With HSE06 (relaxed in HSE06), we obtain for O at an interstitial site in amorphous In-Ga oxide (In:Ga = 1:5 at. ratio) (at a site where it rests at charge 0 as a peroxide ion, with O bonded to Ga at 1.89 Å, In at 2.19 Å, and O bonded to Ga at 1.92 Å, Ga at 1.99 Å, Fermi level at the conduction band minimum, against ½O2) (remark: a learned potential made the glass; not checked against measurements, and a related check on crystals missed; one site in one model; a lower form of another sort isn't counted) a formation energy in charge state -1 of 0.07 eV.
With DFT-LDA, we obtain for 6.25% Ce-substituted polar orthorhombic HfO2 (Pca21) with layer-by-layer dopant filling of adjacent cation planes normal to b (stress-free conditions, Hf30Ce2O64 computational cell, concerted polarization reversal of the whole cell via the tetragonal state) (remark: not checked against measurements) a barrier height for polarization switching of 65.5 meV per formula unit, an energy difference between the reversed and initial states at fixed dopant positions of -0.1 meV per formula unit and a ½ΔP on switching, c-axis component of 54.4 μC/cm².
Calculations on the reaction toluidine → C7H8N* + H* (by N-H scission; toluidine = p-toluidine) on bare Ru(0001) slab (surface cell area 1.01 nm²) with RPBE//r²SCAN+rVV10 (remark: r2SCAN+rVV10 missed its lab check on barriers) yield a surface reaction barrier starting from the adsorbed state of 0.91 eV and a saddle-point energy relative to the isolated reactants of 0.15 eV.
Calculations on the reaction [C6H6N]* + MoCl5 → Cl* + [C6H6N]MoCl4* at a full inhibitor layer of aniline (bound by aniline + OH* → C6H6N* + H2O; 3.9 per nm²) on non-crystalline Ta2O5 with 4.7 surface OH groups per square nanometer (surface cell area 1.27 nm², p = 10 Pa) with transition-state theory on r²SCAN+rVV10 (remark: not checked against measurements; from a constrained structure, not a true saddle; in the adsorbed product the ligand only bridges to the surface; one patch of a glass that a learned potential made; the slab has a lower form; the top may be a constrained point on the way into the layer; with estimated vibrations) yield a log10 of the back-reaction rate constant in s⁻¹ at 400 °C of 9.6.
With harmonic transition-state theory on RPBE//rev-vdW-DF2, we obtain for the reaction Ti(CH3NCH2)(N(CH3)2)2(Cp)* → Ti(N(CH3)2)2(Cp)* + CH3NCH2* on N/Ti-terminated TiN(100) a log10 of the forward rate constant in s⁻¹ at 200 °C of 0.0, a log10 of the forward rate constant in s⁻¹ at 300 °C of 2.4, a log10 of the forward rate constant in s⁻¹ at 400 °C of 4.1 and a log10 of the reverse rate coefficient in s⁻¹ per surface site at 300 °C, for unit coverages of the reacting species of -1.3.
Calculations on an O atom (neighbours Ga at 1.87 Å (which has 4 O), Ga at 1.88 Å (4 O), Zn at 2.00 Å (3 O); 3.35 Å from the defect) at an O vacancy holding one H (charge 0; as H on metal; the missing O was bonded to 2 Ga and 1 Zn; nearest metals Ga at 1.8 Å, Zn at 2.0 Å, Ga at 2.9 Å, Zn at 3.0 Å and Zn at 3.1 Å) in amorphous Ga-Zn oxide (Ga:Zn = 1:1) with HSE06 on r²SCAN geometries (remark: not checked against measurements; a learned potential made the glass; this form is never the stable one in HSE06) yield a ¹⁷O isotropic hfcc of -61.2 MHz, a ¹⁷O hyperfine principal value (smallest in magnitude) of -51.7 MHz, a ¹⁷O hyperfine principal value (intermediate in magnitude) of -51.8 MHz and an oxygen-17 principal hyperfine parameter A of largest magnitude of -80.0 MHz.
Calculations on gaseous Ru(O)H2 (name: dihydridooxoruthenium) with binary-encounter-Bethe (BEB) theory on Hartree-Fock orbitals with an ωB97M-V threshold (remark: not checked against measurements; Hartree-Fock's electronic state may differ from DFT's) yield an ionization rate constant Kiz for Maxwellian electrons at Te = 2 eV of 1.5e-16 m³/s, an ionization rate constant Kiz for Maxwellian electrons at Te = 3 eV of 1.3e-15 m³/s, an ionization rate constant Kiz for Maxwellian electrons at Te = 5 eV of 8.8e-15 m³/s and an ionization rate constant Kiz for Maxwellian electrons at Te = 10 eV of 4.7e-14 m³/s.
With ωB97M-V//ωB97X-D3(BJ), we obtain for the gas-phase dissociative electron attachment e⁻ + c-C3F6 → C3F5 (SMILES F[C]1C(F)(F)C1(F)F) + F⁻ (parent molecule: hexafluorocyclopropane) (remark: not checked against measurements) a thermochemical onset at 0 K of 1.68 eV.
With r2SCAN meta-GGA, we obtain for the (Vac_Hf–H_i) defect complex in ordered Hf0.5Zr0.5O2 (Pc, #7) (ferroelectric orthorhombic phase with alternating (001) planes of Hf and Zr, q = -3) (remark: such values missed their lab check, which had only other elements) a Zr 3d binding energy shift relative to defect-free bulk in the initial-state approximation (single atom 3.3 Å from the defect centre) of -0.31 eV, a Hf 4f binding energy shift relative to defect-free bulk in the initial-state approximation (single atom 3.3 Å from the defect centre) of -0.30 eV, a Zr 3d binding energy shift relative to defect-free bulk in the initial-state approximation (single atom 3.4 Å from the defect centre) of -0.65 eV, a Zr 3d binding energy shift relative to defect-free bulk in the initial-state approximation (single atom 3.5 Å from the defect centre) of -0.72 eV, a Zr 3d binding energy shift relative to defect-free bulk in the initial-state approximation (single atom 3.7 Å from the defect centre) of -0.71 eV and a Zr 3d binding energy shift relative to defect-free bulk in the initial-state approximation (single atom 3.8 Å from the defect centre) of -0.55 eV.
With B2GP-PLYP-D3(BJ)//ωB97X-D3(BJ), we obtain for the gas-phase dissociative ionization e⁻ + MoCl3(OMe) → MoCl3⁺ + OCH3 + 2 e⁻ (remark: not checked against measurements) a thermochemical onset at 0 K of 12.30 eV.
Calculations on Se on Ge's site in diamond-cubic Ge (Fd-3m) (at the measured lattice, charge 0) with r2SCAN meta-GGA (remark: such values missed their lab check; one k-point can split like atoms by about 0.3 eV) yield a mean Ge 2p BE shift vs. defect-free bulk in the initial-state approximation (3 atoms 2.6 Å from the defect centre, lower-valued of 2 groups at this distance) of 0.34 eV, a Ge 2p BE(defective) − BE(pristine), initial state only, single atom, higher-valued of 2 kinds of site at 2.6 Å from the defect centre of 0.56 eV, a mean Ge 2p BE shift vs. defect-free bulk in the initial-state approximation (8 atoms 4.0 Å from the defect centre, lower-valued of 2 groups at this distance) of 0.07 eV, an initial-state ΔEB(Ge 2p) w.r.t. perfect crystal (avg. of 3 atoms at r = 4.0 Å from defect center, higher-valued of 2 site types at this r) of 0.13 eV and a Ge 2p binding energy shift relative to defect-free bulk in the initial-state approximation (single atom 4.7 Å from the defect centre) of 0.09 eV.
Calculations on an O DB (two Al backbonds) + H near the a-Al2O3/ML-MoS2 interface (2.1 Å into the a-Al2O3 from interface 2) with HISS (remark: one site in one model; a lower structure may be missing; not checked against measurements) yield a passivation reaction energy (negative if exothermic) exchanging atoms with H2 molecules (Fermi level at mid-gap of monolayer MoS2) of -2.54 eV.
With DFT-LDA, we obtain for tetragonal (P42/nmc) Hf0.5Zr0.5O2 with La on 6.25% of the cation sites and compensating vacancies on 1.56% of the O sites (stress-free, one quasi-random Hf15Zr15La2O63 cell) (remark: not checked against measurements; the tetragonal cell is distorted, and is tetragonal only on average) a shortest axis of the pseudocubic unit cell of 5.065 Å, an intermediate pseudocubic lattice parameter of 5.069 Å and a longest cell edge in the pseudocubic setting of 5.126 Å.
With r2SCAN meta-GGA, we obtain for the point defect Sn_Ag in Ag (silver) (remark: the same calculation in PBEsol missed its lab check) a relaxation volume of 5.7 Å3, a slope of the defect formation energy versus biaxial strain in the (111) plane (tensile positive) of -40 meV/% and a slope of defect formation energy vs. axial tensile strain, uniaxial stress in the [100] direction of -5 meV/%.
With HSE06 on r²SCAN geometries, we obtain for a Zn atom (neighbours O at 1.92, 2.08 and 2.13 Å; H at 1.63 Å; nearest metal Ga at 3.14 Å; 1.63 Å from the defect) at interstitial H (charge -1; as H on metal; nearest metals Zn at 1.6 Å, Ga at 1.9 Å, Zn at 2.7 Å, Zn at 3.0 Å and Zn at 3.6 Å) in amorphous InGaZnO4 (remark: such values missed their lab check; a learned potential made the glass; usually not the lowest form at this charge) a ⁶⁷Zn NMR quadrupolar coupling parameter C_Q of -29.3 MHz and a quadrupolar asymmetry of 0.37.
Calculations on the point defect Ni_Ga in β-gallium oxide (octahedral Ga site, charge -1, 2 unpaired electrons, no free-carrier scattering, averaged over directions) with PBEsol (partly with r²SCAN force constants) + T-matrix and Boltzmann transport (remark: the same calculation in r2SCAN missed its lab check on dopants that give free carriers; the defect's scattering is probably a little low; leaves out scattering by the defect's spin or reorientation) yield a κ_lat(300 K) at a defect concentration of 1×10¹⁷ cm⁻³ of 17.0 W/m·K, a lattice thermal conductivity at 300 K for a defect concentration of 1 × 10¹⁸ cm⁻³ of 17.0 W/m·K, a lattice thermal conductivity at 300 K for a defect concentration of 1 × 10¹⁹ cm⁻³ of 16.9 W/m·K, a phononic thermal conductivity at 300 K with 1 × 10²⁰ defects per cubic centimeter of 16.4 W/m·K and a phonon thermal conductivity at 300 K and a defect density of 1 × 10²¹ cm⁻³ of 13.6 W/m·K.